Simulation summary

According to PBEsol, filled skutterudite CeOs4P12 has a bulk elastic modulus of 192 GPa. Measurements on CeOs4P12 (Im-3) find a bulk modulus of 150 GPa (filled skutterudite, LaFe4P12 type, x-ray diffraction).